Computed values

formula, symmetry, system, functional, result
titanium dioxide, -, "slab cut parallel to the (110) plane, approximately 8 Å thick, with Se on the outermost O sites", DFT-PBEsol, mean distance to the nearest neighbour 1.993 Å; height between the outermost atoms 8.486 Å; distance from a replaced site to the nearest atom of the rest of the film 2.447 Å
MoAl5, "P6322, hexagonal", "(10-10) surface, 8.5 Å thick film", DFT-PBE, mean distance to the nearest neighbour 2.679 Å; distance between the film's outermost nuclei 7.144 Å; shortest distance between two atoms 2.612 Å
monoclinic gallium oxide, -, "(001) surface, 17.1 Å thick film", DFT-PBE, mean distance to the nearest neighbour 1.875 Å; distance between the film's outermost nuclei 16.22 Å; shortest distance between two atoms 1.813 Å
Hf2TiC3, "P-3m1, trigonal", "(10-10) surface, 11.1 Å thick film", DFT-PBEsol, mean distance to the nearest neighbour 2.147 Å; distance between the film's outermost nuclei 9.875 Å; shortest distance between two atoms 2.030 Å